| Formula | Space group | Case | Theory | Result | expt. |
|---|---|---|---|---|---|
| NbMo₃S₈ | Pmm2 | Sb at the S position (site 1 of 4), 1 in every 16 substituted | PBE+D3(BJ) | electronic density of states near the Fermi level (within about 0.4 eV) 0.271 states/eV per atom | - |
| MgSn2O3 | P21/m | (010) surface, 8.0 Å film | DFT-PBE | VBM depth below vacuum 4.68 eV | - |
| titanium dioxide | Pnma | - | DFT-PBEsol | calculated smallest direct gap 3.286 eV | TiO2 (anatase, I41/amd): smallest direct gap 3.5 eV |
| MnFeNi | P3m1 | neutral vacancy on the Ni sublattice, 27 atoms per supercell | DFT-r2SCAN | electron spin polarization in an energy window around EF -19.13 %; maximum site-projected spin moment 2.834 μ_B | - |